r2SCAN+SOC run on SrPt2Si (space group P6222), (11-20) surface, 10.3 Å film (remark: doubtful: it includes the strain energy of another functional's geometry) finished: surface energy per unit area = 1.40 J/m2
HSE06 run on BaAgVTe₃(001) surface (space group P2₁/m, no. 11), 9.5 Å film (remark: doubtful: it includes the strain energy of another functional's geometry) finished: surface energy per unit area = 0.34 J/m2
WC run on chalcopyrite GaAlAs₂(110) surface (space group I4̄2d, no. 122), 18.0 Å film (remark: doubtful: it includes the strain energy of another functional's geometry) finished: surface energy per unit area = 0.77 J/m2
PBEsol run on MoCr8 (space group I4/mmm), (101) surface, 5.4 Å film finished: surface energy per unit area = 3.78 J/m2
HSEsol run on Ag₄Zn(110) surface (space group C2/m, no. 12), 10.2 Å film (remark: doubtful: it includes the strain energy of another functional's geometry) finished: surface energy per unit area = 1.21 J/m2
LDA run on rock-salt plutonium monotelluride(110) surface, 10.9 Å film (remark: doubtful: it includes the strain energy of another functional's geometry) finished: surface energy per unit area = 1.07 J/m2
PET-OMat-S (machine-learned potential) run on Rh6Zn5B (space group Immm), (001) surface, 12.2 Å film finished: surface energy per unit area = 1.42 J/m2
r2SCAN+D3(BJ) run on Rb₂ReCl₆(111) surface (space group Fm3̄m, no. 225), 5.7 Å film (remark: not the ground state; doubtful: it includes the strain energy of another functional's geometry) finished: surface energy per unit area = 0.15 J/m2
r2SCAN+SOC run on TaWMo₂(010) surface (space group Immm, no. 71), 11.2 Å film finished: surface energy per unit area = 3.13 J/m2
HSE06 run on Pb₅S₃Te₂(010) surface (space group R3̄m, no. 166), 6.5 Å film (remark: doubtful: it includes the strain energy of another functional's geometry) finished: surface energy per unit area = 0.48 J/m2
rev-vdW-DF2 run on BaIrGe(001) surface (space group P2₁3, no. 198), 10.1 Å film (remark: doubtful: it includes the strain energy of another functional's geometry) finished: surface energy per unit area = 0.94 J/m2
PET-OMat-S (machine-learned potential) run on VRu₃(0001) surface (space group P6₃/mmc, no. 194), 8.4 Å film finished: surface energy per unit area = 2.09 J/m2
EAM (force field) run on Ta2W3Mo2 (space group R-3m), (10-11) surface, 11.4 Å film finished: surface energy per unit area = 2.88 J/m2
PBEsol run on Ga₂SbS₄(100) surface (space group I4/m, no. 87), 7.2 Å film finished: surface energy per unit area = 0.20 J/m2
LDA run on YZr₂N₃(112̄0) surface (space group P3̄m1, no. 164), 9.8 Å film (remark: doubtful: it includes the strain energy of another functional's geometry) finished: surface energy per unit area = 3.04 J/m2
r2SCAN run on Mg2Pb2SnS5 (space group R3m), (11-20) surface, 5.9 Å film finished: surface energy per unit area = 0.55 J/m2
r2SCAN run on Ti5Mn4Fe (space group P4/mmm), (101) surface, 5.8 Å film (remark: doubtful) finished: surface energy per unit area = 1.96 J/m2
PBEsol run on Ir₃Si(101) surface (space group I4/mcm, no. 140), 6.6 Å film finished: surface energy per unit area = 2.58 J/m2
HSE06 run on Pd₂AgZn₆(101̄0) surface (space group P6̄2m, no. 189), 19.2 Å film (remark: doubtful: it includes the strain energy of another functional's geometry) finished: surface energy per unit area = 1.15 J/m2
r2SCAN run on IrPd₃As₈(0001) surface (space group R3̄, no. 148), 3.5 Å film (remark: doubtful: the cells may differ in a second way, such as a distortion that only some of them made, so their differences needn't come from the stated change) finished: surface energy per unit area = 0.85 J/m2
PBEsol run on Ca3PdAl3Ge2 (space group P-62m), (10-10) surface, 6.0 Å film finished: surface energy per unit area = 1.21 J/m2
PET-OMAD-S (machine-learned potential) run on Ta₂MoGa₂(100) surface (space group P4/mbm, no. 127), 10.0 Å film finished: surface energy per unit area = 2.57 J/m2
r2SCAN run on CoNiSi₄(100) surface (space group Pmmn, no. 59), 5.6 Å film finished: surface energy per unit area = 1.81 J/m2
PBEsol run on In2AlAs3 (space group Imm2), (010) surface, 12.6 Å film finished: surface energy per unit area = 0.56 J/m2
vdW-DF-C09 run on AgPbAsS3 (space group P21/c), (001) surface, 7.2 Å film (remark: doubtful: it includes the strain energy of another functional's geometry) finished: surface energy per unit area = 0.49 J/m2
rMS-RPBEl run on TiPdGe (space group P-6m2), (11-20) surface, 8.5 Å film (remark: doubtful: it includes the strain energy of another functional's geometry) finished: surface energy per unit area = 1.74 J/m2
HSE06 run on Cs₂RuO₂Cl₄(101) surface (space group I4/mmm, no. 139), 11.6 Å film finished: surface energy per unit area = 0.06 J/m2
WC run on TaRhAl2 (space group P4/mmm), (110) surface, 16.5 Å film (remark: doubtful: it includes the strain energy of another functional's geometry) finished: surface energy per unit area = 2.15 J/m2
r2SCAN+SOC run on Lu₂Te₃ (lutetium(III) telluride) (space group R3̄, no. 148), (112̄0) surface plane, 14.6 Å film (remark: doubtful: it includes the strain energy of another functional's geometry) finished: surface energy per unit area = 0.58 J/m2
r2SCAN run on V₃B₄(010) surface (space group Immm, no. 71), 4.5 Å film finished: surface energy per unit area = 4.32 J/m2
SevenNet-l3i5 (machine-learned potential) run on TaNb8 (space group I4/mmm), (100) surface, 19.6 Å film finished: surface energy per unit area = 2.19 J/m2
PET-OMat-S (machine-learned potential) run on ZrZn₃(0001) surface (space group P6₃/mmc, no. 194), 4.3 Å film finished: surface energy per unit area = 1.24 J/m2